Relaxed structures from a DFT study of the gas-phase protolysis PtF6 + HCOOH → Pt(HCOO)F5 + HF

They can include metastable forms and fragments. Learned potentials proposed many of the starting structures.

A free molecule (1 C, 5 F, 1 H, 2 O and 1 Pt atoms, triplet), relaxed in ωB97X-D3(BJ):
10
pbc="F F F"
Pt -0.823 0.147 0.554
F -1.733 0.46 2.164
F -0.911 -1.691 0.838
F 0.876 0.135 1.397
F -2.448 0.147 -0.325
F -0.616 1.978 0.292
O 2.224 -0.214 -0.279
C 1.389 -0.292 -1.23
H 1.892 -0.476 -2.205
O 0.149 -0.194 -1.206

A free molecule (1 C, 5 F, 1 H, 2 O and 1 Pt atoms, singlet), relaxed in ωB97X-D3(BJ):
10
pbc="F F F"
Pt 0.425 0.837 -0.333
F 0.051 -0.382 -1.714
F 0.488 2.285 -1.515
F -1.434 0.999 -0.106
F 2.246 0.576 -0.571
F 0.716 1.997 1.086
O 0.337 -0.767 0.959
C -0.607 -1.542 0.772
H -1.377 -1.41 -0.03
O -0.844 -2.593 1.452
